First-principles data

Q: What does SCAN give for ZrAu₂ (I4/mmm, #139)?
A: The volume per atom is 18.4 Å³/atom.

Task: estimate the LAK result for α-cobalt diiodide (P-3m1, #164).
Answer: volume per atom 33.5 Å³/atom